First-principles data

Within vdW-DF-cx, orthorhombic CuLi2Se4Ta (No. 23) is found to have a ΔE_f of -0.77 eV atom⁻¹.

Within r2SCAN+U, orthorhombic FeMnNbO6 (No. 33) (element: Li) is found to have an avg. E_bind of interstitial Li of 3.64 eV atom⁻¹, a mean lithium intercalation potential of 3.64 V, a volumetric swelling on lithium uptake of 8.7 %, a lithium atoms accommodated per host formula unit of 1 and a ΔE vs. competing phases (Li-filled host) of 49 meV atom⁻¹.

rhombohedral FrO7V2Y (No. 160) was studied in r2SCAN meta-GGA, where its ρ equals 3.95 g/cm^3 and its formation energy ΔE_cp relative to the most competing phases equals 31 meV atom⁻¹.

Within r2SCAN meta-GGA, NaYNi4B4 (C2) is found to have a magnetic moment per atom of 0.00 μ_B/atom.

Within r2SCAN+rVV10, BaGdTh2As4 (R-3m) is found to have a ΔE_f of -1.64 eV atom⁻¹.

Within r2SCAN meta-GGA, Mn5AuSn2 (P4/mmm) is found to have a magnetic moment per atom of 0.00 μ_B/atom.

Within r2SCAN meta-GGA, cubic Cs2HgPt (No. 225) is found to have a magnetic moment per atom of 0.00 μ_B/atom.

Within r2SCAN meta-GGA, tetragonal H2RhZr2 (No. 139) is found to have a ρ of 7.57 g/cm^3, a formation energy ΔE_cp relative to the most competing phases of 55 meV atom⁻¹ and a total DOS at the Fermi energy of 0.63 per eV per atom.

Within r2SCAN meta-GGA, trigonal K4MnN3 (No. 162) is found to have a ΔE_f of -0.16 eV atom⁻¹.

LuRh3B (Pm-3m) was studied in r2SCAN meta-GGA, where its highest magnetic moment on any atom equals 0.15 Bohr magnetons, its J_s equals 0.07 T, its modulus of the electron spin polarization P(E_F) equals 7 % and its ferromagnetic stabilization energy relative to the lowest competing magnetic order equals 2 meV per magnetic atom.

Within r2SCAN+rVV10, trigonal AgCsO6Ru2 (No. 162) is found to have a ρ of 5.35 g/cm^3 and a cohesive energy (E_coh) of 4.48 eV atom⁻¹.

CaScGeH (P-6m2) was studied in DFT (PBE), where its ΔE_f equals -0.54 eV atom⁻¹.

Within r2SCAN+U, monoclinic Cs3NiO6 (No. 5) is found to have a ρ of 3.35 g/cm^3 and a formation energy ΔE_cp relative to the most competing phases of 47 meV atom⁻¹.

Within DFT (PBE), cubic AlCoFeTi (No. 216) is found to have a ΔE_f of -0.58 eV atom⁻¹.

Within r2SCAN+rVV10, alpha-MoO3 (Pnma) is found to have a ρ of 4.83 g/cm^3, a formation energy ΔE_cp relative to the most competing phases of 24 meV atom⁻¹ and a cohesive energy (E_coh) of 5.71 eV atom⁻¹. Experimentally, MoO3 (Pnma) has a density of 4.69 g/cm³ (orthorhombic) and a cohesive energy of 2136 kJ/mol, or 5.535 eV per atom (orthorhombic, atomization energy at 0 K).

NdTcB2O8 (P-1) (no spin) was studied in r2SCAN+rVV10, where its bulk modulus B equals 28 GPa.